DFT results

CaYPt₂ [Fm3̄m], (110) surface, 7.3 Å film by optB88-vdW (remark: doubtful: it includes the strain energy of another functional's geometry) => surface energy 1.21 J m-2
Sc₄TiO₄Se₄ [C2/m], (100) surface, 13.1 Å film by vdW-DF-C09 (remark: doubtful: it includes the strain energy of another functional's geometry) => surface energy 1.08 J m-2